Simulation summary

## Cl1 Cu2 Na4 S7 Ti2 (space group P3m1), distant dopant pair
PBEsol results
shortest distance between the two Cl atoms: 4.880 Å